[r2SCAN+rVV10] K2ReI6 in P21/c: vibrational free energy (50 K) = 13 meV/atom, vibrational free energy (100 K) = 3 meV/atom, vibrational free energy (200 K) = -32 meV/atom, vibrational free energy (298 K) = -79 meV/atom, vibrational free energy (600 K) = -269 meV/atom, vibrational free energy (1000 K) = -580 meV/atom
[r2SCAN+U] B2MnO16S4 in P2_1/c: vibrational free energy (50 K) = 108 meV/atom, vibrational free energy (100 K) = 106 meV/atom, vibrational free energy (200 K) = 98 meV/atom, vibrational free energy (298 K) = 85 meV/atom, vibrational free energy (600 K) = 17 meV/atom, vibrational free energy (1000 K) = -122 meV/atom
[r2SCAN+rVV10] DyIS in Pmmn: vibrational free energy (50 K) = 25 meV/atom, vibrational free energy (100 K) = 18 meV/atom, vibrational free energy (200 K) = -9 meV/atom, vibrational free energy (298 K) = -46 meV/atom, vibrational free energy (600 K) = -204 meV/atom, vibrational free energy (1000 K) = -474 meV/atom
[r2SCAN+U] Cl4CoLi2 in P2/m: vibrational free energy (50 K) = 34 meV/atom, vibrational free energy (100 K) = 31 meV/atom, vibrational free energy (200 K) = 15 meV/atom, vibrational free energy (298 K) = -12 meV/atom, vibrational free energy (600 K) = -137 meV/atom, vibrational free energy (1000 K) = -362 meV/atom
[r2SCAN] MoO6Rb2Se in Pnma: vibrational free energy (50 K) = 59 meV/atom, vibrational free energy (100 K) = 55 meV/atom, vibrational free energy (200 K) = 39 meV/atom, vibrational free energy (298 K) = 14 meV/atom, vibrational free energy (600 K) = -99 meV/atom, vibrational free energy (1000 K) = -303 meV/atom
[r2SCAN+rVV10] Ba3LaInSe6 in R-3c: vibrational free energy (50 K) = 19 meV/atom, vibrational free energy (100 K) = 13 meV/atom, vibrational free energy (200 K) = -15 meV/atom, vibrational free energy (298 K) = -55 meV/atom, vibrational free energy (600 K) = -220 meV/atom, vibrational free energy (1000 K) = -499 meV/atom
[r2SCAN+U] CoCs2O3 in Cmce: vibrational free energy (50 K) = 44 meV/atom, vibrational free energy (100 K) = 39 meV/atom, vibrational free energy (200 K) = 19 meV/atom, vibrational free energy (298 K) = -11 meV/atom, vibrational free energy (600 K) = -142 meV/atom, vibrational free energy (1000 K) = -373 meV/atom
[r2SCAN+U] CrF6Nb in P-1: vibrational free energy (50 K) = 50 meV/atom, vibrational free energy (100 K) = 47 meV/atom, vibrational free energy (200 K) = 33 meV/atom, vibrational free energy (298 K) = 10 meV/atom, vibrational free energy (600 K) = -100 meV/atom, vibrational free energy (1000 K) = -304 meV/atom
[r2SCAN+U] BaNiO6Se2 in C2/c: vibrational free energy (50 K) = 62 meV/atom, vibrational free energy (100 K) = 59 meV/atom, vibrational free energy (200 K) = 45 meV/atom, vibrational free energy (298 K) = 23 meV/atom, vibrational free energy (600 K) = -81 meV/atom, vibrational free energy (1000 K) = -274 meV/atom
[r2SCAN] Ba3O9PtRuY in C2/m: vibrational free energy (50 K) = 55 meV/atom, vibrational free energy (100 K) = 52 meV/atom, vibrational free energy (200 K) = 39 meV/atom, vibrational free energy (298 K) = 17 meV/atom, vibrational free energy (600 K) = -88 meV/atom, vibrational free energy (1000 K) = -284 meV/atom
[r2SCAN+rVV10] LaGaSe2 in Pm: vibrational free energy (50 K) = 23 meV/atom, vibrational free energy (100 K) = 18 meV/atom, vibrational free energy (200 K) = -5 meV/atom, vibrational free energy (298 K) = -40 meV/atom, vibrational free energy (600 K) = -191 meV/atom, vibrational free energy (1000 K) = -451 meV/atom
[r2SCAN] Li4NpO5 in I4/m: vibrational free energy (50 K) = 63 meV/atom, vibrational free energy (100 K) = 62 meV/atom, vibrational free energy (200 K) = 54 meV/atom, vibrational free energy (298 K) = 39 meV/atom, vibrational free energy (600 K) = -46 meV/atom, vibrational free energy (1000 K) = -214 meV/atom
[r2SCAN] A15 GeMo3 in Pm-3n: vibrational free energy (50 K) = 36 meV/atom, vibrational free energy (100 K) = 34 meV/atom, vibrational free energy (200 K) = 20 meV/atom, vibrational free energy (298 K) = -4 meV/atom, vibrational free energy (600 K) = -122 meV/atom, vibrational free energy (1000 K) = -337 meV/atom
[r2SCAN+rVV10] CdS in P4_2/mnm: vibrational free energy (50 K) = 31 meV/atom, vibrational free energy (100 K) = 25 meV/atom, vibrational free energy (200 K) = 2 meV/atom, vibrational free energy (298 K) = -32 meV/atom, vibrational free energy (600 K) = -177 meV/atom, vibrational free energy (1000 K) = -429 meV/atom
[r2SCAN+rVV10] Ba2InSbO in P21/m: vibrational free energy (50 K) = 24 meV/atom, vibrational free energy (100 K) = 17 meV/atom, vibrational free energy (200 K) = -10 meV/atom, vibrational free energy (298 K) = -48 meV/atom, vibrational free energy (600 K) = -208 meV/atom, vibrational free energy (1000 K) = -480 meV/atom
[r2SCAN+U] CrF6Fe in R-3: vibrational free energy (50 K) = 59 meV/atom, vibrational free energy (100 K) = 57 meV/atom, vibrational free energy (200 K) = 48 meV/atom, vibrational free energy (298 K) = 30 meV/atom, vibrational free energy (600 K) = -61 meV/atom, vibrational free energy (1000 K) = -239 meV/atom